DFT-HSE06 gives C2HfTi2 (R-3m) (remark: doubtful: it includes the strain energy of another functional's geometry) an E_form of -0.86 eV/atom.
DFT-r2SCAN predicts that a neutral Ag vacancy in β-silver cadmium iodide (I-42m) (supercell of 35 atoms) has a mean radial shift ⟨Δr⟩ of the defect's first neighbours (negative if inward) of -0.145 angstrom and a maximum host-atom displacement Δr_max of 0.148 angstrom.
SOGGA gives HgMg5Rh (C2/m) an average DOS within approximately ±0.4 eV of the Fermi level of 0.430 states/eV per atom.
PBEsol+DMFT predicts that a (001) slab of GeNiZr (Pnma) (thickness t = 3.6 Å) has a maximum long-time d-shell magnetic moment in the paramagnetic phase of 0.064 μB, an instantaneous d-shell moment (maximum over sites) of 1.014 μB and a ratio of the quasiparticle effective mass to the band mass of 1.116.
DFT-r2SCAN gives a (110) slab of AsAuSr (I4_1md) (thickness t = 6.2 Å) an ionization potential (IP) of 3.73 eV.
MACE-MPA-0 (machine-learned potential) predicts that substitutional Ni on the Al site (13-fold site) in Al16Ir7Ti6 (Fm-3m) (substituted fraction x = 1/16) has a ΔE_sub of 1.05 eV.
DFT-HSE06 gives a (110) slab of AlCu2Y3 (P4/mmm) (thickness t = 9.7 Å) a work function of 3.37 eV.
DFT-HSE06 gives Al2Ga2HgMgS6Se2 (P1) (remark: doubtful: it includes the strain energy of another functional's geometry) a HgGaAlS3Se–MgGaAlS3Se mixing energy (P1 endmembers as reference) of 0.159 meV/atom.
DFT-PBEsol predicts that a neutral Ga vacancy (next to 1 N) in AlGa5N3P3 (Cm) (supercell of 36 atoms) has an average DOS within approximately ±0.4 eV of the Fermi level of 0.162 states/eV per atom.
WC predicts that a (0001) slab of Nb4W3 (R-3m) (thickness t = 6.5 Å) (remark: doubtful: it includes the strain energy of another functional's geometry) has a surface energy γ of 3.78 J m-2.
DFT-PBEsol predicts that V5Cr (Cmmm) (remark: without LO-TO splitting) has a highest-frequency Γ mode without LO–TO splitting of 292 cm⁻¹.
DFT-r2SCAN predicts that substitutional Pd on the Rh site (site 1 of 2) in Al2Rh (P-62m) (5.56% Pd substitution) has a unit-cell parameter a of 7.112 angstrom, a unit-cell parameter c of 2.936 angstrom, an average distance from the dopant site to its 11 nearest neighbors of 2.652 angstrom and a per-atom volume change ΔV/V0 of 0.246 %.